Task: estimate the r²SCAN result for a neutral Si vacancy (site 2 of 3) in Zr2Pt3NiSi4 [P-4m2] (40-atom cell, from the pure elements).
Answer: formation enthalpy 1.77 eV

Q: What does vdW-DF2 give for the Ru_W[0] defect in Ti2WRu [P4/mmm] (32-atom simulation cell, with respect to the elemental phases) (remark: doubtful: it includes the strain energy of another functional's geometry)?
A: The formation enthalpy is -1.64 eV.

Q: What does PET-OMAD-S (machine-learned potential) give for the v_As[0] defect in CaLaPd2As2 [P-3m1] (24-atom simulation cell, with respect to the elemental phases)?
A: The formation enthalpy is 2.70 eV.

Q: What does HSE give for a neutral N interstitial in AgAl2Te4 [P-42m] (28-atom cell, from the pure elements) (remark: doubtful: it includes the strain energy of another functional's geometry)?
A: The formation enthalpy is 0.88 eV.